Calculated properties

Compound, Space group, System, Method, Remark, Result
"(2×2)-O/Ru(0001) (0.25 ML, hcp hollow)", -, "F atom (bonded to Ru of the surface; one of 2 alike) of reacted XeF2 (split into Xe (on Ru) and 2 × F (on Ru)), adsorption density 0.99 nm⁻²", r2SCAN on r2SCAN+rVV10 geometries, other products may be lower, "Bader charge of F (ground state) -0.60 e; Bader charge of F (with the core hole, counting its charge) 0.00 e; adsorbate's gain of Bader electrons with the core hole (which overstates the charge transfer) 0.42"
"one Co atom on a defect-free, freestanding hexagonal SiO2 bilayer", -, -, RPBE on r2SCAN+rVV10 geometries, not checked against measurements, barrier to pass through the sheet from where it lands 0.02 eV
clean amorphous Al2O3, -, "Cl atom (in Cl3Ti; bonded to Ti; Cl-Ti 2.17 Å) of reacted TiCl4 (split into Cl3Ti (on Al and O) and Cl (on Al)), adsorption density 0.90 nm⁻²", HSE06 ΔSCF on r2SCAN+rVV10 geometries, "its lab check passed, but had no case like this; one small patch, and a learned potential made the glass; other products may be lower", "core-level Cl 2p3/2 binding energy (from the vacuum level of the adsorbate-free surface, calibrated to one measured line) 205.37 eV"
gas-phase reaction [Y(NEtMe)3]2 → 2 Y(NEtMe)3, -, -, PBE0-D3(BJ), not checked against measurements, dissociation enthalpy at 298 K 241.0 kJ/mol; reaction entropy at 298 K and 1 bar 195 J/(mol K)
6-cation-layer rutile (P42/mnm) GeO2(101) slab in vacuum, -, "2×1 in-plane cell, uptake of 2 H2O per face per 46 Å²", one-shot HSE06 on r2SCAN+rVV10 orbitals and geometries, not checked against measurements; sensitive to the arrangement of H, "change in ionisation energy from the bare film (from the bulk band edge, mean of both faces) -0.47 eV"
gas-phase reaction Ge(vinyl)Cl3 → GeCl3 + vinyl, -, -, PBE0-D3(BJ), not checked against measurements, bond dissociation enthalpy at 298 K 341.5 kJ/mol; reaction entropy at 298 K and 1 bar 178 J/(mol K)
"bare CoSi2(111), ending in a Si-Co-Si trilayer", -, "surface Si atom (bonded to 3 Co and 3 Si, and to F of the adsorbate; 0.1 Å below the adsorbate-free surface's top heavy atom; one of 2 alike) beside reacted XeF2 (split into Xe (with no bond to the surface) and 2 × F (on Si)), coverage 0.91 per nm²", RPBE ΔSCF on r2SCAN+rVV10 geometries, "its lab check passed, but had no case like this; other products may be lower", "core-level Si 2p3/2 binding energy (from the Fermi level, calibrated to one measured line) 99.84 eV; core-level Si 2p3/2 binding-energy shift (relative to the substrate's own line) 0.34 eV"
the reaction CH3CH2CHC* → CH2CH2CHC* + H* on Rh(211), -, -, optB88-vdW//rev-vdW-DF2, the same calculation in rev-vdW-DF2 missed its lab check, activation barrier from the adsorbed reactant 0.65 eV
"WOCl4 + H2 → WH(OH)Cl4 (addition, gas phase)", -, -, PBE0-D3(BJ)//ωB97X-D3(BJ), not checked against measurements, reaction enthalpy at 298 K 73.8 kJ/mol
reaction Mo(CH2CHCH2)Cp(CO)2* → Mo(CH2CHCH2)Cp(CO)* + CO* on Mo(110) precovered with 11.4 H per nm², -, 1.75 nm² surface supercell, RPBE//rev-vdW-DF2, "no saddle, as the path falls straight to the products", energy of the proposed path's top relative to the gas-phase reactant -0.25 eV
the gas-phase reaction Te(CF3)2 → Te(CF3) + CF3, -, -, r2SCAN-D4//PBE0-D3(BJ), spin-orbit coupling is treated only roughly, bond dissociation enthalpy at 298 K 196.7 kJ/mol
low-cristobalite SiO2 (101) facet terminated by single silanols at 4.9/nm², -, "C atom (in C10H25HfN2O; bonded to 3 H and N; C-N 1.45 Å) of the adsorbed product of the step O-Hf(NEtMe)3* + tBuOH → O-Hf(NEtMe)2(OtBu)* + HNEtMe (earlier: Hf(NEtMe)4 binds at O-H and loses NEtMe as HNEtMe), adsorption density 0.61 nm⁻²", r2SCAN ΔSCF on r2SCAN+rVV10 geometries, "its lab check passed, but had no case like this; the product may have lower forms", "core-level C 1s binding energy (from the vacuum level of the adsorbate-free surface, calibrated to one measured line) 290.92 eV"
"H-transfer step from adsorbed CH3CH2OH to the Ni(111) surface, CH3CH2OH* → CH2CH2OH* + H*", -, -, rev-vdW-DF2, this method missed its lab check, activation barrier from the adsorbed reactant 0.78 eV; energy of the transition state relative to the gas-phase reactant 0.12 eV
Li2AgSn, Fm-3m, r2SCAN structure, r2SCAN with spin–orbit coupling, the lattice has imaginary phonons at 295 K in one or more functionals, mean Fermi velocity 10.8 ×10⁵ m/s
Cu(100) covered with two pseudomorphic monolayers of Co, -, -, GGA-PBEsol, the added element's arrangement is assumed, work function 4.62 eV
a-InGaZnO4, -, "O atom (bonded to 1 In, 1 Ga and 1 Zn; 3.21 Å from the defect) at an O vacancy holding two H (charge 0; as two H on metals; the missing O was bonded to 2 In and 1 Zn; nearest metals In at 2.0 Å, In at 2.4 Å, Zn at 3.2 Å, Ga at 3.3 Å and Ga at 3.6 Å)", r²SCAN, not checked against measurements; a learned potential made the glass; with the core hole its sign may differ, initial-state O 1s binding-energy shift (relative to its element's mean in the defect-free film) -0.46 eV; initial-state O 1s binding-energy shift (relative to the same atom without the defect) 0.04 eV
surface decomposition of CH3F* to CH3* + F* on the Si termination of tetragonal-phase MoSi2(112), -, -, RPBE//rev-vdW-DF2, a structure isn't fully relaxed, activation barrier from the adsorbed reactant 0.60 eV; energy of the transition state relative to the gas-phase reactant 0.67 eV
the gas-phase reaction GeMe3(OSiMe3) → GeMe3 + OSiMe3, -, -, ωB97M(2)//PBE0-D3(BJ), not checked against measurements, bond dissociation enthalpy at 298 K 473.3 kJ/mol
InAs, F-43m, "Sn on In's site at the antiphase boundary on (110), after sliding sideways from the ideal structure, charge +1", r²SCAN, not checked against measurements; the reference site may not be converged, "segregation energy (on the site nearest the fault plane, negative if bound) -0.288 eV"
gas-phase reaction GaCl2(OiPr) → GaHCl2 + Me2CO, -, -, PBE0-D3(BJ), not checked against measurements, reaction enthalpy at 298 K 93.1 kJ/mol; reaction entropy at 298 K and 1 bar 172 J/(mol K)
AlH2(CH2CHCH2) adsorbed on Al/Co-terminated CoAl(110), -, -, rev-vdW-DF2, "this method missed its lab check on binding energies; some starts fell apart, so it may be short-lived", harmonic free energy of adsorption at 10 Pa (200 °C) -2.34 eV; harmonic free energy of adsorption at 10 Pa (300 °C) -2.09 eV; harmonic free energy of adsorption at 10 Pa (400 °C) -1.84 eV
w-GaN:Sc with Sc at 50% of cation sites, -, "Ga24Sc24N48 SQS (one configuration), (0001) film strained biaxially by 0%, homogeneous +P to -P or reverse switching through the layered hexagonal structure", r2SCAN+rVV10, -, volume per cation site (at the transition state) 23.30 Å³; c/a ratio (at the transition state) 1.390; theoretical band gap (at the transition state) 1.77 eV
"H-containing amorphous SiOCN (11 at.% H, simulated as Si40O40N18C10H14)", -, "reaction Si-O + H2O → Si-OH + H-O of one molecule with one Si-O bond, attack on Si bonded to 2 O and 2 N, cleaving one 1.65 Å bond to O that bridges 2 Si at 134°, site chosen for low TS energy", r2SCAN on r2SCAN+rVV10 geometries, not checked against measurements; the glass is a bond-switching model, energy of the molecule beside the bond before it reacts (relative to the free gas and the empty glass) -0.46 eV
antiferrodistortive STO, -, "Sr-site vacancy paired with a H interstitial defect, charge 0, spin 1/2, about C1 symmetry, nucleus: O with 2 Ti at 2.06 to 2.09 Å and 2 Sr at 2.69 to 2.78 Å, with the most spin", DD-PBE0 on HSE06 geometries, this charge is never the stable one; some of the distortion may be the host's own, isotropic ¹⁷O hyperfine coupling a -36.5 MHz; axial ¹⁷O hyperfine coupling b (A∥ = a + 2b) -110 MHz; quadrupole coupling eQVzz/h of ¹⁷O -12.6 MHz; net spin on the atom (in its Voronoi cell) 0.739 electrons